First-principles data

With DFT (r2SCAN), we obtain for Sr<sub>3</sub>TiAl<sub>2</sub>O<sub>9</sub> [P-3m1] (uniaxial [0001] strain of +3%, laterally clamped) a theoretical band gap of 0.00 eV.
With HSE12, we obtain for C<sub>2</sub>H<sub>3</sub>As [Cmc2<sub>1</sub>] a theoretical band gap of 4.38 eV.
Calculations on Sr3MoS6 [C2/m] with DFT (r2SCAN) yield a theoretical band gap of 0.18 eV.
Calculations on SiMnSe<sub>4</sub> [C2/m] ((100) biaxial strain, ε<sub>∥</sub> = +1%, ε<sub>⊥</sub> = 0) with hybrid DFT (HSE06) yield a theoretical band gap of 0.00 eV.
With WC, we obtain for Sr2Ga2Bi [Cmmm] (+3% biaxial strain in the (001) plane) a theoretical band gap of 0.00 eV.
Calculations on AlBN<sub>2</sub> [Pmma] with rev-vdW-DF2 yield a theoretical band gap of 2.35 eV.
With hybrid DFT (HSE06), we obtain for RuZrN<sub>2</sub> [C2/m] a theoretical band gap of 1.46 eV.
Calculations on Zn4Cd6SeSTe8 [P1] with sX-LDA yield a theoretical band gap of 1.32 eV.